* FeB (No. 63): r2SCAN number of electrons in occupied 3d states per Fe atom 6.7, normalized first moment of the occupied Fe 3d projected density of states about EF -3.24 eV, number of electrons in occupied 2p states per B atom 2.7, normalized first moment of the occupied B 2p projected density of states about EF -5.87 eV